At the LAK level, CoNiGeSi in Pm (-1% biaxial strain in the (001) plane) shows a near-Fermi-level density of states (DOS, window half-width ≈ 0.2 eV) of 0.303 states/eV per atom.